First-principles data

## electron-impact cracking of ReO₂(OH) gas to ReO(OH)⁺ + O + 2e⁻
r2SCAN-D4//ωB97X-D3(BJ) results
remark: not checked against measurements
thermodynamic threshold energy at 0 K: 15.46 eV

## gas-phase dissociative ionization e⁻ + ZrCl2(NMe2) → ZrCl2⁺ + NMe2 + 2 e⁻
B2GP-PLYP-D3(BJ)//ωB97X-D3(BJ) results
remark: not checked against measurements
thermodynamic threshold energy at 0 K: 11.47 eV

## the gas-phase dissociative electron attachment e⁻ + BH2(vinyl) → BH2 + C2H3⁻
CCSD(T)//ωB97X-D3(BJ) results
remark: not checked against measurements
thermodynamic threshold energy at 0 K: 4.31 eV

## NbCl + Cl⁺ + 2e⁻ channel in the electron ionization of gas-phase NbCl₂
CCSD(T)//ωB97X-D3(BJ) results
remark: not checked against measurements
thermodynamic threshold energy at 0 K: 18.02 eV

## the gas-phase dissociative electron attachment e⁻ + CH2=C=O → CH2C⁻ + O, parent molecule: ketene
ωB97M-V//ωB97X-D3(BJ) results
remark: not checked against measurements
thermodynamic threshold energy at 0 K: 6.85 eV

## gas-phase DEA reaction e⁻ + CoI → Co + I⁻
ωB97M-V//ωB97X-D3(BJ) results
remark: not checked against measurements
thermodynamic threshold energy at 0 K: 0.01 eV

## the gas-phase dissociative electron attachment e⁻ + Ir(CO) → Ir⁻ + CO
B2GP-PLYP-D3(BJ)//ωB97X-D3(BJ) results
remark: not checked against measurements
thermodynamic threshold energy at 0 K: 1.42 eV

## electron-impact cracking of CCl₂I gas to CClI⁺ + Cl + 2e⁻
B2GP-PLYP-D3(BJ)//ωB97X-D3(BJ) results
remark: not checked against measurements
thermodynamic threshold energy at 0 K: 11.46 eV

## gas-phase dissociative electron attachment e⁻ + Pd(allyl)H → PdH + allyl⁻
ωB97M-V//ωB97X-D3(BJ) results
remark: not checked against measurements
thermodynamic threshold energy at 0 K: 1.51 eV

## CuF⁺ + CuF⁻ ion-pair channel in electron collisions with gas-phase [CuF]2
CCSD(T)//ωB97X-D3(BJ) results
remark: not checked against measurements
thermodynamic threshold energy at 0 K: 11.29 eV

## gas-phase DEA channel SnF(NH₂)₂ + e⁻ → SnF(NH₂) + NH₂⁻
CCSD(T)//ωB97X-D3(BJ) results
remark: not checked against measurements
thermodynamic threshold energy at 0 K: 0.38 eV

## the gas-phase dissociative ionization e⁻ + In(EtCp)Me2 → In(EtCp)Me + CH3⁺ + 2 e⁻
ωB97M-V//ωB97X-D3(BJ) results
remark: not checked against measurements
thermodynamic threshold energy at 0 K: 12.31 eV